DFT results

DFT-r2SCAN predicts that orthorhombic magnesium gallium chromium sulfide MgGaCrS₄ in Imma (absolute temperature 600 K) has a lattice thermal conductivity along the a axis within a single 100 nm grain of 2.2 W/(m·K), a lattice thermal conductivity along the b axis within a single 100 nm grain of 2.4 W/(m·K) and a κL along c in a single 100 nm grain of 2.2 W/(m·K).
r2SCAN+rVV10 and r2SCAN gives triclinic Li₃VO₄·8H₂O in P1 a wavenumber of the most intense Raman band of 3191 cm^-1, a percentage contribution of the strongest mode to the total integrated Raman intensity of 8, a scattering efficiency of the strongest Raman-active phonon of 34 ×10⁻⁹ per cm per sr, a Raman efficiency summed over all modes of 420 ×10⁻⁹ per cm per sr and a ⟨ε∞⟩ of 2.38.
r2SCAN and r2SCAN+rVV10 predicts that trigonal ScSiTe₃ in P3̄1m has a low-frequency dielectric constant of 13.
r2SCAN+U gives tetragonal silver copper manganese fluoride Ag₂CuMnF₈ in I4̄m2 (remark: has imaginary modes; may be too low, without LO-TO splitting) a phonon cut-off frequency ν_max of 635 cm^-1.